tetragonal CaRh2Si2(001) in I4/mmm, terminated by Si over 2 Rh
functional: DFT-r2SCAN
work function: 4.80 eV

rhombohedral La8GeSe3S4(10-11) in R-3m, terminated by half a layer of Se2S2 over 4 La
functional: r2SCAN+rVV10
work function: 3.98 eV